[DFT (r2SCAN)] Cl/Cu(110) at a coverage of 5.6 atoms/nm², recoil ejection of Cl from the surface, outermost Cl atom with 2 Cl-Cu bonds to the surface, recoil along the outward surface normal, 0.72 nm² cell, 0 K: mean length of its Cl-Cu bonds to the surface (before the kick) = 2.22 Å, Bader charge of the kicked Cl (before the kick) = -0.50 e, mean Bader charge of the Cu bonded to it (before the kick) = 0.22 e